Task: estimate the r2SCAN meta-GGA result for trigonal Hf5 K4 O12 (20-23) (P-3m1).
Answer: surface energy 1.1 J/m²